La10OSe14 (I41/acd) / LDA / heat of formation -2.19 eV/atom